Computed values

NaMnPd2O6 in Cmcm, orthorhombic | r2SCAN+U (remark: the magnetic order is undecided) | magnetic moment per atom: 0.0 μ_B/atom
CaY2HfO6 in Cm | HSE06 | magnetic moment per atom: 0.0 μ_B/atom
Ti3MoAl2 in P-3m1, trigonal | GGA-PBE | magnetic moment per atom: 0.0 μ_B/atom
LiFe4S5 in P2/c, monoclinic | r²SCAN | magnetic moment per atom: 0.0 μ_B/atom
Ca2BeMoN4 in I-4, tetragonal | r2SCAN+rVV10 | magnetic moment per atom: 0.0 μ_B/atom
NaCuTe in P63/mmc | r2SCAN+rVV10 | magnetic moment per atom: 0.0 μ_B/atom
LiZrPtTl in F-43m, cubic | r2SCAN+rVV10 | magnetic moment per atom: 0.0 μ_B/atom
LiInTeSe in I212121 | r2SCAN+rVV10 | magnetic moment per atom: 0.0 μ_B/atom
ZnHfN2 in P63mc, hexagonal | r²SCAN | magnetic moment per atom: 0.0 μ_B/atom
Bi2O2S in I4/mmm | HSE06+D3 | magnetic moment per atom: 0.0 μ_B/atom
BaRhPdAs2 in I4/mmm, tetragonal | r²SCAN (remark: the magnetic order is undecided) | magnetic moment per atom: 0.1 μ_B/atom
Sc5CAs3 in P63/mcm, hexagonal | r²SCAN (remark: the magnetic order is undecided) | magnetic moment per atom: 0.0 μ_B/atom
LuYPt2In in P42/mnm, tetragonal | r²SCAN | magnetic moment per atom: 0.0 μ_B/atom
Hg3Te2Cl2 in I213, cubic | GGA-PBE | magnetic moment per atom: 0.0 μ_B/atom
FeAlBr6 in R3 | r2SCAN+rVV10 | magnetic moment per atom: 0.0 μ_B/atom
K2AgBr3F in Amm2, orthorhombic | r2SCAN+rVV10 | magnetic moment per atom: 0.0 μ_B/atom
copper tantalum selenide in P-43m, cubic | vdW-DF-cx | magnetic moment per atom: 0.0 μ_B/atom
Na3Ni2RuO6 in C2/m, monoclinic | r2SCAN+U (remark: the magnetic order is undecided) | magnetic moment per atom: 0.0 μ_B/atom
La13Rh4Sb9Te4 in R3, rhombohedral | r²SCAN | magnetic moment per atom: 0.0 μ_B/atom
beta-molybdenum diboride in R-3m, rhombohedral | GGA-PBEsol | magnetic moment per atom: 0.0 μ_B/atom
Pb2FeWO6 in Fm-3m | r²SCAN | magnetic moment per atom: 0.4 μ_B/atom
Ti2OsIr5B in P4/nmm, tetragonal | r²SCAN | magnetic moment per atom: 0.0 μ_B/atom
Ca2ReTcO6 in P21/c, monoclinic | r²SCAN | magnetic moment per atom: 0.0 μ_B/atom
BBr3 in P63/m | r2SCAN+D4 | magnetic moment per atom: 0.0 μ_B/atom